DFT results

Compound & System & Method & Remark & Smallest of the three pseudocubic lattice parameters [angstrom] & Intermediate edge length of the pseudocubic cell [angstrom] & Length of the longest pseudocubic cell edge [angstrom] \\
\hline
Mg-substituted m-phase HfO2 (P21/c) with a Mg cation fraction of 6.25% and a compensating O-vacancy fraction of 3.12% & clamped to the polar phase's (001) plane at -2% biaxial strain, in its own lowest orientation, one quasi-random Hf30Mg2O62 cell & r²SCAN+rVV10 & not checked against measurements & 4.923 & 5.100 & 5.345 \\
tetragonal HfO2 (P42/nmc) with anion-sublattice substitution of 3.12% N and 3.12% H & stress-free, Hf32O60N2H2 cell & r²SCAN & not checked against measurements; the tetragonal cell has distorted in this method & 5.069 & 5.072 & 5.197 \\
orthorhombic antipolar Hf0.5Zr0.5O2 (space group No. 61, Pbca) containing beryllium on 3.12% of its cation sites and charge-balancing oxygen vacancies on 1.56% of its O sites & clamped to the polar phase's (111) plane at -2% biaxial strain, in its own lowest orientation, one quasi-random Zr16Hf15BeO63 cell & DFT-LDA & not checked against measurements & 4.942 & 4.997 & 5.154 \\
antipolar orthorhombic HfO2 (space group Pbca) in which yttrium substitutes for 6.25% of the cations and hydrogen for 3.12% of the anions & stress-free, one quasi-random Hf30Y2O62H2 cell & r²SCAN & not checked against measurements & 5.020 & 5.083 & 5.239 \\
orthorhombic antipolar Hf0.5Zr0.5O2 (space group No. 61, Pbca) containing lanthanum on 12.5% of its cation sites and charge-balancing oxygen vacancies on 3.12% of its O sites & clamped to the polar phase's (001) plane at -2% biaxial strain, in its own lowest orientation, one quasi-random Hf14Zr14La4O62 cell & r²SCAN & not checked against measurements & 5.023 & 5.202 & 5.325 \\
antipolar orthorhombic (Pbca) HfO2 with S on 1.56% of the anion sites & stress-free, Hf32O63S cell & r²SCAN+rVV10 & not checked against measurements & 5.010 & 5.057 & 5.238 \\
antipolar orthorhombic (Pbca) ZrO2 with Er on 6.25% of the cation sites and compensating vacancies on 1.56% of the O sites & clamped to the polar phase's (111) plane at 0% biaxial strain, in its own lowest orientation, one quasi-random Zr30Er2O63 cell & r²SCAN+rVV10 & not checked against measurements & 5.053 & 5.114 & 5.270 \\
Sr-Ta co-doped m-Hf0.5Zr0.5O2 (P21/c), 6.25 cat% Sr and 12.5 cat% Ta & stress-free, one quasi-random Hf13Zr13Ta4Sr2O64 cell & r²SCAN & not checked against measurements & 5.153 & 5.215 & 5.319 \\
antipolar orthorhombic (Pbca) ZrO2 with S on 3.12% of the anion sites & stress-free, Zr32O62S2 cell & r²SCAN & not checked against measurements & 5.073 & 5.124 & 5.311 \\
non-polar orthorhombic Hf0.5Zr0.5O2 (space group Pbcn) co-doped with 6.25 cat.% Ba and 6.25 cat.% W & stress-free, one quasi-random Hf14Zr14Ba2W2O64 cell & r²SCAN & not checked against measurements & 5.008 & 5.198 & 5.698 \\
antipolar orthorhombic (Pbca) ZrO2 with Mg on 6.25% of the cation sites and compensating vacancies on 3.12% of the O sites & clamped to the polar phase's (001) plane at +2% biaxial strain, in its own lowest orientation, one quasi-random Zr30Mg2O62 cell & r²SCAN & not checked against measurements & 4.974 & 5.179 & 5.362 \\
Mg,Ta co-doped antipolar orthorhombic Pbca ZrO2 with 3.12% Mg and 6.25% Ta on the cation sites & stress-free, one quasi-random Zr29Ta2MgO64 cell & GGA-PBEsol & not checked against measurements & 5.008 & 5.061 & 5.235 \\